Simulation summary

| Formula | Symmetry | Functional | Remark | Result |
|---|---|---|---|---|
| hexagonal ordered LaAg3Al0.5Ga1.5 | #187 | PET-OMat-S (machine-learned potential) | - | shear modulus (VRH average) 26.62 GPa; VRH Young's modulus 70.93 GPa; elastic stiffness c11 99.91 GPa; elastic stiffness c12 55.86 GPa; elastic stiffness c13 53.83 GPa; elastic stiffness c33 108.8 GPa |
| rhombohedral HfV2MoO6 | #146 | PET-OMat-S (machine-learned potential) | - | shear modulus (VRH average) 69.54 GPa; VRH Young's modulus 183.6 GPa; elastic stiffness c11 270.5 GPa; elastic stiffness c12 134.3 GPa; elastic stiffness c13 126.0 GPa; elastic stiffness c33 226.9 GPa |
| SnGe7Pb4 | P3m1 | DFT-PBEsol | - | shear modulus (VRH average) 19.01 GPa; VRH Young's modulus 50.07 GPa; elastic stiffness c11 69.13 GPa; elastic stiffness c12 32.20 GPa; elastic stiffness c13 31.24 GPa; elastic stiffness c33 84.15 GPa |
| VNi | P2/m | SevenNet-l3i5 (machine-learned potential) | - | shear modulus (VRH average) 32.72 GPa; VRH Young's modulus 93.45 GPa; Poisson's ratio (Voigt–Reuss–Hill average) 0.428; longitudinal sound velocity v_l (polycrystalline) 5.810 km s⁻¹; transverse wave speed c_T in a polycrystalline solid 2.060 km s⁻¹; Debye temperature from elastic constants 306.1 K |
| hexagonal YTaN2 | #194 | PET-OMat-S (machine-learned potential) | - | shear modulus (VRH average) 159.5 GPa; VRH Young's modulus 390.5 GPa; elastic stiffness c11 435.4 GPa; elastic stiffness c12 132.7 GPa; elastic stiffness c13 129.4 GPa; elastic stiffness c33 468.4 GPa |
| Pb4SbSe2Br | I4/mmm | PET-OMAD-S (machine-learned potential) | - | shear modulus (VRH average) 15.20 GPa; VRH Young's modulus 40.64 GPa; elastic stiffness c11 97.78 GPa; elastic stiffness c12 16.37 GPa; elastic stiffness c13 9.84 GPa; elastic stiffness c33 106.0 GPa |
| Fe3Ni3Zn2C2 | Fmmm | PET-OMat-S (machine-learned potential) | - | shear modulus (VRH average) 88.78 GPa; VRH Young's modulus 231.4 GPa; ω_max(Γ) of the simulation cell 783.5 cm-1; excess enthalpy over a mechanical mixture of Pm-3m Fe3ZnC and Pm-3m Ni3ZnC 6.071 meV atom⁻¹; Poisson's ratio (Voigt–Reuss–Hill average) 0.303; longitudinal sound velocity v_l (polycrystalline) 6.346 km s⁻¹ |
| HfNb2CN2 | Immm | DFT-PBEsol | doubtful: two programs disagree under PBEsol | shear modulus (VRH average) 145.4 GPa; VRH Young's modulus 375.0 GPa |
| cubic NiGaAs | #216 | MACE-MPA-0 (machine-learned potential) | - | shear modulus (VRH average) 29.44 GPa; VRH Young's modulus 80.58 GPa; elastic stiffness c11 146.2 GPa; elastic stiffness c12 80.34 GPa; elastic stiffness c44 27.33 GPa; Poisson's ratio (Voigt–Reuss–Hill average) 0.369 |
| La2SSe2 | Immm | DFT-PBEsol | - | shear modulus (VRH average) 13.43 GPa; VRH Young's modulus 36.66 GPa; Poisson's ratio (Voigt–Reuss–Hill average) 0.364; longitudinal sound velocity v_l (polycrystalline) 3.637 km s⁻¹; transverse wave speed c_T in a polycrystalline solid 1.679 km s⁻¹ |
| In2AlGaSe4 | C2 | MACE-MPA-0 (machine-learned potential) | - | shear modulus (VRH average) 8.31 GPa; VRH Young's modulus 21.21 GPa; Poisson's ratio (Voigt–Reuss–Hill average) 0.276; longitudinal sound velocity v_l (polycrystalline) 2.387 km s⁻¹; transverse wave speed c_T in a polycrystalline solid 1.329 km s⁻¹; Debye temperature from elastic constants 144.6 K |
| tetragonal ordered HgS0.5Se0.5 | #122 | DFT-PBEsol | - | shear modulus (VRH average) 15.02 GPa; VRH Young's modulus 41.35 GPa; elastic stiffness c11 66.34 GPa; elastic stiffness c12 50.37 GPa; elastic stiffness c13 50.48 GPa; elastic stiffness c33 66.09 GPa |
| trigonal Ti3MoCu2 | #164 | EAM (force field) | - | shear modulus (VRH average) 42.69 GPa; VRH Young's modulus 113.7 GPa; elastic stiffness c11 191.9 GPa; elastic stiffness c12 85.25 GPa; elastic stiffness c13 60.03 GPa; elastic stiffness c33 220.1 GPa |
| tetragonal Ag2Co5 | #139 | MACE-MPA-0 (machine-learned potential) | - | shear modulus (VRH average) 44.66 GPa; VRH Young's modulus 120.3 GPa; elastic stiffness c11 220.7 GPa; elastic stiffness c12 57.67 GPa; elastic stiffness c13 120.6 GPa; elastic stiffness c33 139.8 GPa |
| orthorhombic LuZr3N4 | #65 | MACE-MPA-0 (machine-learned potential) | - | shear modulus (VRH average) 153.7 GPa; VRH Young's modulus 380.1 GPa; Poisson's ratio (Voigt–Reuss–Hill average) 0.236; longitudinal sound velocity v_l (polycrystalline) 7.240 km s⁻¹; transverse wave speed c_T in a polycrystalline solid 4.254 km s⁻¹; Debye temperature from elastic constants 607.6 K |
| RuRh4Ti5 | P4/mmm | SevenNet-0 (machine-learned potential) | doubtful: it relaxed to a cell whose proportions differ from the given one's by over 8% | shear modulus (VRH average) 19.82 GPa; VRH Young's modulus 57.39 GPa; elastic stiffness c11 200.6 GPa; elastic stiffness c12 173.8 GPa; elastic stiffness c13 178.5 GPa; elastic stiffness c33 183.2 GPa |
| tetragonal ordered Sn0.25Ge0.75Te2 | #81 | PET-MAD-S 1.6 (machine-learned potential) | doubtful: it relaxed to a cell whose proportions differ from the given one's by over 8% | shear modulus (VRH average) 10.09 GPa; VRH Young's modulus 24.79 GPa; elastic stiffness c11 25.65 GPa; elastic stiffness c12 2.17 GPa; elastic stiffness c13 16.38 GPa; elastic stiffness c33 31.83 GPa |
| rhombohedral RbGaC2O6 | #148 | DFT-PBEsol | - | shear modulus (VRH average) 29.92 GPa; VRH Young's modulus 77.14 GPa; elastic stiffness c11 150.4 GPa; elastic stiffness c12 38.80 GPa; elastic stiffness c13 36.76 GPa |
| monoclinic CuAu3F8 | #12 | rVV10 | - | shear modulus (VRH average) 12.62 GPa; VRH Young's modulus 34.70 GPa; ω_max(Γ) of the simulation cell 466.2 cm-1; Poisson's ratio (Voigt–Reuss–Hill average) 0.375 |
| monoclinic Pb6Se5 | #12 | PET-OMat-S (machine-learned potential) | - | shear modulus (VRH average) 14.14 GPa; VRH Young's modulus 36.80 GPa; ω_max(Γ) of the simulation cell 137.7 cm-1; Poisson's ratio (Voigt–Reuss–Hill average) 0.301; longitudinal sound velocity v_l (polycrystalline) 2.501 km s⁻¹; transverse wave speed c_T in a polycrystalline solid 1.334 km s⁻¹ |
| TaSi2CGe2 | Imm2 | PET-MAD-S 1.6 (machine-learned potential) | - | shear modulus (VRH average) 40.57 GPa; VRH Young's modulus 108.3 GPa; Poisson's ratio (Voigt–Reuss–Hill average) 0.335; longitudinal sound velocity v_l (polycrystalline) 5.155 km s⁻¹; transverse wave speed c_T in a polycrystalline solid 2.566 km s⁻¹; Debye temperature from elastic constants 328.9 K |
| CaSb | P63/mmc | DFT-PBEsol | - | shear modulus (VRH average) 19.82 GPa; VRH Young's modulus 51.18 GPa; elastic stiffness c11 60.47 GPa; elastic stiffness c12 36.81 GPa; elastic stiffness c13 20.07 GPa; elastic stiffness c33 93.46 GPa |
| tetragonal Ba2ScTaO6 | #123 | SOGGA | - | shear modulus (VRH average) 101.3 GPa; VRH Young's modulus 251.3 GPa; elastic stiffness c11 284.3 GPa; elastic stiffness c12 97.74 GPa; elastic stiffness c13 87.40 GPa |
| orthorhombic ordered Ta0.75Nb0.25W | #65 | PET-MAD-S 1.6 (machine-learned potential) | - | shear modulus (VRH average) 58.33 GPa; VRH Young's modulus 157.8 GPa; Poisson's ratio (Voigt–Reuss–Hill average) 0.352; longitudinal sound velocity v_l (polycrystalline) 3.896 km s⁻¹; transverse wave speed c_T in a polycrystalline solid 1.860 km s⁻¹; Debye temperature from elastic constants 242.8 K |
| ScCoPdIn | F-43m | MACE-MPA-0 (machine-learned potential) | - | shear modulus (VRH average) 43.54 GPa; VRH Young's modulus 116.3 GPa; Poisson's ratio (Voigt–Reuss–Hill average) 0.336; longitudinal sound velocity v_l (polycrystalline) 4.621 km s⁻¹; transverse wave speed c_T in a polycrystalline solid 2.296 km s⁻¹; Debye temperature from elastic constants 302.3 K |
| monoclinic Cd3SSeTe | #8 | SevenNet-0 (machine-learned potential) | - | shear modulus (VRH average) 11.89 GPa; VRH Young's modulus 32.49 GPa; Poisson's ratio (Voigt–Reuss–Hill average) 0.366; longitudinal sound velocity v_l (polycrystalline) 3.288 km s⁻¹; transverse wave speed c_T in a polycrystalline solid 1.510 km s⁻¹; Debye temperature from elastic constants 162.0 K |
| Mg3GaN | Pm-3m | SevenNet-l3i5 (machine-learned potential) | - | shear modulus (VRH average) 45.78 GPa; VRH Young's modulus 117.2 GPa; elastic stiffness c11 158.0 GPa; elastic stiffness c12 53.94 GPa; elastic stiffness c44 42.03 GPa; Poisson's ratio (Voigt–Reuss–Hill average) 0.280 |
| InAlO3 | P21/m | MACE-MPA-0 (machine-learned potential) | - | shear modulus (VRH average) 61.21 GPa; VRH Young's modulus 158.5 GPa; Poisson's ratio (Voigt–Reuss–Hill average) 0.294; longitudinal sound velocity v_l (polycrystalline) 6.563 km s⁻¹; transverse wave speed c_T in a polycrystalline solid 3.543 km s⁻¹; Debye temperature from elastic constants 501.7 K |
| hexagonal ScPtNiGa | #187 | PET-OMat-S (machine-learned potential) | - | shear modulus (VRH average) 45.25 GPa; VRH Young's modulus 121.3 GPa; elastic stiffness c11 195.1 GPa; elastic stiffness c12 105.3 GPa; elastic stiffness c13 86.00 GPa; elastic stiffness c33 196.2 GPa |
| tetragonal MgGeBi2 | #122 | DFT-PBEsol | - | shear modulus (VRH average) 11.09 GPa; VRH Young's modulus 30.20 GPa; elastic stiffness c11 48.32 GPa; elastic stiffness c12 31.83 GPa; elastic stiffness c13 31.19 GPa; elastic stiffness c33 42.96 GPa |
| MgNbRuIr | F-43m | PET-OMAD-S (machine-learned potential) | - | shear modulus (VRH average) 106.6 GPa; VRH Young's modulus 273.6 GPa; elastic stiffness c11 331.8 GPa; elastic stiffness c12 149.7 GPa; elastic stiffness c44 118.5 GPa; Poisson's ratio (Voigt–Reuss–Hill average) 0.283 |
| Sc3GaO | Pm-3m | SevenNet-l3i5 (machine-learned potential) | - | shear modulus (VRH average) 52.22 GPa; VRH Young's modulus 124.8 GPa; elastic stiffness c11 142.7 GPa; elastic stiffness c12 31.06 GPa; elastic stiffness c44 49.96 GPa; Poisson's ratio (Voigt–Reuss–Hill average) 0.195 |